Crystal, Space group, Case, Functional, Remark, Result, experimental value
Sc8ThN9, I4/mmm, -, r2SCAN meta-GGA, -, density 5.41 g/cc; decomposition energy ΔEd (compound minus competing phases) 75 meV/atom; cohesive energy 6.57 eV atom⁻¹; N(EF) 0.11 per eV per atom, -
Mo7TeO24, P1, -, r2SCAN meta-GGA, -, E_f -1.91 eV atom⁻¹, -
BiCu3Se4, I-42m, -, r2SCAN meta-GGA, -, E_f -0.23 eV atom⁻¹, -
rutile-type ZrO2, P42/mnm, -, r2SCAN meta-GGA, -, density 5.30 g/cc; decomposition energy ΔEd (compound minus competing phases) 62 meV/atom; cohesive energy 7.47 eV atom⁻¹, "ZrO2 (phase not stated): density = 5.76 g/cm³, cohesive energy = 7.6 eV per atom"
brizziite (NaSbO3), -, H at an interstitial site, the study of a defect in DD-RSH-CAM (with r²SCAN's lattice and size correction), -, DD-RSH-CAM formation energy of H_i⁺ at the VBM referenced to H2 gas -3.97 eV, -
wurtzite-derived ZnSiN2 (110) surface, -, -, r2SCAN meta-GGA, may be polar, specific surface energy 2.33 J m-2, -
Cu3Ga4Al7O18, C2/m, -, r2SCAN meta-GGA, -, vertical energy gap from the conduction band edge to the next band up 1.36 eV; minimum VB1–VB2 splitting over states near the VBM 0.00 eV; smallest principal effective mass of holes 2.27 m_0; energy separation between the VBM and the opposite-spin valence band edge 0.00 eV; energy separation between the highest and second-highest valence bands at the VBM k-point 0.00 eV, -
SrBe2N2, I4/mcm, -, HSE06 hybrid DFT, -, total magnetic moment per atom 0.00 Bohr magnetons per atom, -
Ta2O5 (001) surface, I41/amd, -, r2SCAN meta-GGA, -, valence band maximum below the vacuum level 5.88 eV, -
NiRuP, F-43m, "(111) surface, no spin", r2SCAN meta-GGA, -, specific surface energy 1.83 J m-2, -
BiSc2O2, I4/mmm, neutral O vacancy, r2SCAN meta-GGA, -, change in total cell magnetization due to one vacancy 0.00 μB, -
Nb8Si11As5, P4mm, -, r2SCAN meta-GGA, -, shear modulus 119 GPa; E 288 GPa, -